Simulation summary

Q: What does r2SCAN meta-GGA give for a Ga atom (bonded to 4 O; 3.19 Å from the defect) at an O vacancy holding one H (charge -1; as H on metal; the missing O was bonded to 4 Ga; nearest metals Ga at 1.4 Å, Ga at 1.8 Å, Ga at 2.3 Å, Ga at 2.5 Å and Ga at 3.3 Å) in amorphous In-Ga-O with In:Ga = 1:5 (remark: not checked against measurements; a learned potential made the glass; it may ionize in a larger cell; metals trap two of the electrons, and in HSE06 such forms are almost never as stable as charge +1; without the cell's charged background, about 0.2 eV higher per unit of positive charge; with the core hole its sign may differ)?
A: The initial-state contribution to the Ga 1s binding energy shift from the average over Ga atoms in the defect-free film is 0.04 eV and the initial-state chemical shift of the Ga 1s XPS binding energy from the same atom's defect-free value is -0.14 eV.